* reaction Hf(CH3)2Cp2* → Hf(CH3)Cp2* + CH3* on Hf/N-terminated HfN(100): rev-vdW-DF2 (remark: this method missed its lab check; an adsorbed state has a lower form, perhaps behind a barrier) activation energy from the adsorbed reactant 0.74 eV
* polar orthorhombic (Pca21) HfO2 with Ca on 6.25% of the cation sites and W on 6.25% of the cation sites, stress-free, one quasi-random Hf28Ca2W2O64 cell, lowest unconstrained path found for polarization reversal in 32 formula units: HSE06 on r²SCAN+rVV10 geometries computed VBM–CBM gap (at the transition state) 4.12 eV
* intergranular diffusion of Ag in fcc Rh along the (321)[$\bar{1}$11] symmetric tilt CSL boundary (Σ7): r2SCAN (remark: this method missed its lab check) diffusion activation energy along [$\bar{1}$11], including any defect formation 1.75 eV, diffusion activation energy along [1$\bar{4}$5], including any defect formation 2.05 eV, activation energy difference relative to bulk diffusion, along the easiest direction -1.70 eV, lowest grain-boundary diffusion activation energy relative to bulk, including the segregation energy -2.00 eV
* amorphous gallium zinc oxide with an atomic Ga:Zn ratio of 5:1, O atom (bonded to 2 Ga and 1 Zn; 2.80 Å from the defect) at an O vacancy (charge +2; the missing O was bonded to 2 Ga and 1 Zn; nearest metals Ga at 1.6 Å, Ga at 2.4 Å, Zn at 2.8 Å, Ga at 3.4 Å and Ga at 3.6 Å): LAK on r²SCAN geometries (remark: such values missed their lab check; a learned potential made the glass) nuclear quadrupole coupling constant C_Q of ¹⁷O 5.54 MHz
* O$_2$* on Al-terminated NiAl(100): optB88-vdW//rev-vdW-DF2 (remark: the same calculation in rev-vdW-DF2 missed its lab check on binding energies; some starts fell apart, so it may be short-lived) harmonic-oscillator adsorption free energy at 10 Pa, 200 °C -2.91 eV, harmonic-oscillator adsorption free energy at 10 Pa, 300 °C -2.67 eV, harmonic-oscillator adsorption free energy at 10 Pa, 400 °C -2.44 eV
* scission of the Si-O bond of SiH(CH$_3$)$_2$-OSiH$_3$ by water in aqueous medium, with SiH(CH$_3$)$_2$-OSiH$_3$ a cluster model of a silylated oxide or low-k film, 3 further explicit waters, in pure water, direct path with no adduct: PBE0-D3(BJ)/SMD//B3LYP-D4 (remark: this method missed its lab check; the change with temperature is unreliable) log₁₀(k$_{TST}$/s⁻¹) per bond (pure H₂O, 80 °C) -5.6, log₁₀(k$_{TST}$/s⁻¹) per bond (pure H₂O, 160 °C) -3.9
* Ta monomer on W(211): PBEsol shortest adatom–W bond length at the global-minimum site 2.52 Å, vertical distance above the outermost atom of the clean surface, at the minimum-energy site 1.18 Å, Bader charge q in the most favorable site 0.30 e, absolute value of the Hirshfeld-projected spin moment on the adatom, most stable site 0.00 Bohr magnetons
* a-SiO$_2$ with 4.1 surface OH sites per nm², band of the umbrella of CH3 bonded to C (one mode per cell) at the reacting site after the step O-H* + O-Si(nPr)Cl2* → (O)2Si(nPr)Cl* + HCl (earlier: Si(nPr)Cl3 binds at O-H and loses Cl as HCl), 1.5 nm² cell: PBEsol (remark: not checked against measurements; one small patch, and a learned potential made the glass; the product may have lower forms) out-of-plane IR intensity per cell 2.8 km/mol
* second transition state in the aqueous cleavage of the Si-C bond of Si(OH)3-C6H5 (a cluster model of a low-k film, as made or after a plasma) by OH⁻, 3 further explicit waters, etchant at 1 mol/L, associative path; at this point: Si-C breaks and H transfer: B3LYP-D4/C-PCM Si(central)–C(leaving) bond length 2.718 Å, magnitude of the unstable-mode frequency 272 cm^-1
* a Ge dangling bond (backed by three Ge) near the interface of Al2O3 on Ge(001), 0.6 Å into the Ge from interface 2, the lower (001) face of Ge against Al2O3, total charge 0, reaction: Ge• + HCl → Ge-Cl + H: LC-ωPBE (remark: one path at one site in one model; not checked against measurements) total-energy change from separated reactants to separated products 1.69 eV
* HI(ads) → H(ads) + I(ads) over Mo(110) at 12.5 nm⁻² CO precoverage, 1.12 nm² cell: RPBE//rev-vdW-DF2 (remark: not checked against measurements) energy of reaction with all species adsorbed separately 0.35 eV
* wurtzite GaN (P6$_3$mc), interstitial Rh atom, charge +1, spin 1, about C3v symmetry, nucleus: Ga with 4 N at 1.92 to 2.02 Å and 1 Rh at 2.60 Å, 2.6 Å from the atom with the most spin, mean of 3 alike: DD-PBE0 on HSE06 geometries ⁶⁹Ga quadrupole coupling constant -18.1 MHz, local spin population from Voronoi analysis -0.004 electrons
* (2×1) Ge(100) with one iodine atom chemisorbed on each atom of the surface dimers, etch step (*Ge)2(*GeI)GeI + H2O(g) → (*Ge)2(*GeI)Ge(OH) + HI(g) (H2O replacing I), 1.28 nm² cell: r²SCAN+rVV10 (remark: not checked against measurements) reactant adsorption energy (negative if bound) -0.32 eV, reaction energy ΔE$_r$ (free reactants → free products) 0.67 eV, final-state energy relative to the separated reactants (products still adsorbed) 0.32 eV, desorption energy of the gas-phase product 0.35 eV
* TiN(111) with a complete NH monolayer at the would-be N positions, O atom (bonded to C and Al; accepting an H bond from N) of intact adsorbed AlMe2(OiPr), coverage 1.08 per nm²: r²SCAN ΔSCF on r²SCAN+rVV10 geometries (remark: its lab check passed, but had no case like this; an idealized termination; the hole is probably overscreened in this small cell) O 1s BE (vs. E$_F$, one-point calibration to experiment) 531.32 eV
* ZrO$_2$ (polar orthorhombic Pca2₁) doped with Sr on 6.25% of the cation sublattice and charge-balanced by vacancies on 3.12% of O sites, (001) film at +2% biaxial strain, one quasi-random Zr30Sr2O62 cell, lowest unconstrained path found for polarization reversal in 32 formula units: LDA (remark: not checked against measurements) polarisation switching barrier 27.5 meV per formula unit
* m-ZrO$_2$, Ru atom occupying a Zr lattice site, charge 0, spin 1, about C1 symmetry, nucleus: O with 1 Ru at 1.98 Å and 2 Zr at 2.07 to 2.09 Å, 1.98 Å from the atom with the most spin: HSE06 ¹⁷O A-tensor eigenvalue of smallest magnitude 0.61 MHz, oxygen-17 hyperfine interaction tensor eigenvalue with the middle absolute value 4.30 MHz, ¹⁷O principal hyperfine coupling constant (largest in magnitude) -6.66 MHz, core-polarization contribution to the ¹⁷O isotropic hyperfine coupling constant 0.14 MHz
* 2D TiOI$_2$ (monolayer, NbOI$_2$ prototype), uniform polarization reversal at fixed lattice: PBEsol (remark: not checked against measurements; rough, as the gap is nearly or fully closed; the gap closes away from the polar form, so it's sensitive to the k-mesh) switching barrier 43.80 meV per 8-atom cell
* antipolar o-HfO$_2$ (Pbca) with 12.5% Ho cation substitution compensated by 3.12% vacancies on the O sublattice, stress-free, one quasi-random Hf28Ho4O62 cell: PBEsol (remark: not checked against measurements; 4f levels left out) computed VBM–CBM gap (counting any defect levels) 3.86 eV
* bare C54-phase TiSi$_2$(001), N atom (in C3H8N; bonded to 2 C, and to Ti of the surface) of reacted Ti(NEtMe)4 (split into C9H24N3Ti (on Si and Ti) and C3H8N (on Ti)), coverage 0.64 per nm²: RPBE ΔSCF on r²SCAN+rVV10 geometries (remark: not checked against measurements; the thin slab distorts; the surface is metastable, as it has a lower form; other products may be lower) core-level N 1s binding-energy shift (relative to N bonded to 2 C and Ti in gaseous Ti(NEtMe)4, after adding the adsorbate-free surface's work function) -1.36 eV
* amorphous In-Ga-Zn oxide (In:Ga:Zn = 10:1:1), In atom (bonded to 5 O; 3.85 Å from the defect) at interstitial H (charge -1; as a hydroxyl; nearest metals In at 2.4 Å, In at 2.7 Å, In at 2.8 Å, Ga at 2.9 Å and In at 3.4 Å): r2SCAN (remark: such values missed their lab check, which had only other elements; a learned potential made the glass; the structure isn't a minimum in HSE06; it may ionize in a larger cell; metals trap two of the electrons, and in HSE06 such forms are almost never as stable as charge +1; includes a lasting rearrangement of the glass) ¹¹⁵In quadrupolar coupling constant C_Q -190 MHz, η (EFG) 0.76
* the gas-phase protolysis Si(CH3)4 + HBr → SiBr(CH3)3 + CH4: ωB97M-V//ωB97X-D3(BJ) heat of reaction ΔH at 298 K -110.0 kJ mol⁻¹, ΔG of reaction at 100 °C and 1 bar -112.3 kJ mol⁻¹, ΔG of reaction at 200 °C and 1 bar -112.6 kJ mol⁻¹, ΔG of reaction at 300 °C and 1 bar -112.8 kJ mol⁻¹, ΔG of reaction at 400 °C and 1 bar -112.8 kJ mol⁻¹
* am-Ga$_2$O$_3$, O atom (bonded to 3 Ga; 2.77 Å from the defect) at an O vacancy (charge 0; the missing O was bonded to 3 Ga; nearest metals Ga at 1.5 Å, Ga at 1.6 Å, Ga at 2.1 Å, Ga at 3.2 Å and Ga at 3.4 Å): HSE06 on r²SCAN geometries (remark: such values missed their lab check; a learned potential made the glass) nuclear quadrupole coupling constant C_Q of ¹⁷O 4.99 MHz
* tetragonal BaTiO$_3$ (P4mm), Pb atom occupying a Ba lattice site, with the pure elements as reservoirs: rev-vdW-DF2 with HSE06 band edges (remark: the perfect host is probably unstable at 0 K; not checked against measurements) energy of defect formation with the Fermi level at the gap centre 4.28 eV, stable charge state q at midgap E$_F$ 0.00 e
* monoclinic HfO2 (P21/c), vanadium (V, which isn't a vacancy) on Hf's site, charge 0, spin 1/2, about C1 symmetry, nucleus: O with 1 V at 1.84 Å and 2 Hf at 2.14 to 2.18 Å, 1.84 Å from the atom with the most spin: r²SCAN on HSE06 geometries ¹⁷O quadrupole coupling constant -2.38 MHz, local spin population from Voronoi analysis -0.014 electrons
* product adduct in the gas-phase ligand-exchange reaction of W(CH$_3$)$_3$F$_3$ with Al(CH$_3$)$_3$ to give W(CH$_3$)$_4$F$_2$ and Al(CH$_3$)$_2$F, singlet: ωB97X-D3(BJ) relative entropy at 298 K and 1 bar (vs. separated reactants) -204.3 J/(mol K), length of the extra fluorine-aluminum bond connecting the two reaction partners 1.81 Å, Mayer bond order for the additional inter-reactant F-Al bond 0.62, sum of Hirshfeld charges on the atoms of the first reactant -0.01 e
* Ta$_2$N (P$\bar{3}$m1), freestanding 0.49 nm thick membrane with (0001) surface orientation, made, 3 atomic layers, both faces Ta-terminated and cut 1.26 Å above the next N layer: PBEsol on rescaled r²SCAN geometries (remark: this method missed its lab check on elements' work functions) work function 4.93 eV
* hydroxylated rutile SnO2(110), with 4.7 terminal OH and 4.7 bridging OH per nm², reaction O-SnCl3* + H2O → O-SnCl2(OH)* + HCl (co-reactant's ligand exchange; following O-H* + SnCl4 → O-SnCl3* + HCl; the grafted Sn is bonded to one O and one OH of the surface), 1.29 nm² cell: transition-state theory on ωB97M-V//r²SCAN+rVV10 (remark: r2SCAN+rVV10 missed its lab check on barriers; sensitive to the slab's thickness; the products lie above the transition state) base-10 logarithm of the per-site rate (s⁻¹, per free site) of barrier crossing from the gas at 1 Torr and 100 °C -3.8, base-10 logarithm of the per-site rate (s⁻¹, per free site) of barrier crossing from the gas at 1 Torr and 200 °C -2.7, base-10 logarithm of the per-site rate (s⁻¹, per free site) of barrier crossing from the gas at 1 Torr and 300 °C -1.9, base-10 logarithm of the per-site rate (s⁻¹, per free site) of barrier crossing from the gas at 1 Torr and 400 °C -1.3, base-10 logarithm of the rate constant (s⁻¹) at 100 °C, with the adsorbed state as the initial state -0.5, base-10 logarithm of the rate constant (s⁻¹) at 200 °C, with the adsorbed state as the initial state 2.3
* H_i in the interfacial region of HfSiO$_4$ on Si(001), 0.2 Å into the amorphous HfSiO4 from interface 1, the upper (001) face of Si against HfSiO4, bonded to 1 Hf + 1 Si at charge +1, bonded to 1 Si at charge -1: HISS (remark: one site in one model; shallow levels aren't counted; includes a wider rearrangement of the stack) single stable charge state over the full range of E$_F$ in the Si gap 1 e
* single Al adatom at an W-substituted B-type step of Al(111), with every second edge atom replaced by W: transition-state theory on r²SCAN+rVV10 (remark: this method missed its lab check on barriers; the added element's arrangement is assumed; only a scale, as the barrier is under 3 kT) single-path rate of adatom descent at the step via the hopping mechanism at 250 °C 3.3e+11 s⁻¹, single-path rate of adatom descent at the step via the hopping mechanism at 400 °C 5.2e+11 s⁻¹
* bixbyite In$_2$O$_3$ (Ia$\bar{3}$), As atom occupying an O lattice site, charge +2, spin 1/2, about C1 symmetry, nucleus: In with 5 O at 2.08 to 2.22 Å and 1 As at 2.70 Å, 2.7 Å from the atom with the most spin: PBEsol on HSE06 geometries (remark: this charge is never the stable one) e²Qq/h of ¹¹⁵In 134 MHz, local spin population from Voronoi analysis 0.028 electrons
* hydroxylated (001) surface of anatase TiO$_2$ with 4.7 terminal OH groups per nm², N atom (in C6H18N3Zr; bonded to 2 C and Zr, and to Ti of the surface; one of 2 alike) of the adsorbed product of the step O-H* + Zr(NMe2)4 → O-Zr(NMe2)3* + HNMe2, coverage 0.78 per nm²: PBEsol ΔSCF on r²SCAN+rVV10 geometries (remark: not checked against measurements; the real surface's full reconstruction is left out; the product may have lower forms) N 1s XPS chemical shift referenced to nitrogen bonded to 2 C and Zr in gaseous tetrakis(dimethylamido)zirconium(IV) 0.54 eV
* wurtzite AlN (P63mc), B on Al's site next to Zr on Al's site, charge +1, C1 symmetry, local vibrational mode: the 2nd highest of 3 found about its light atoms, mostly of atoms other than the defect's B, in a phonon gap: r2SCAN (remark: its lab check passed, but had no case like this; the structure may be metastable in r2SCAN; the defect has a further local mode, which wasn't calculated) harmonic vibrational frequency 602 cm^-1, ω$_{harm}$ (defect B: ¹¹B → ¹⁰B) 603 cm^-1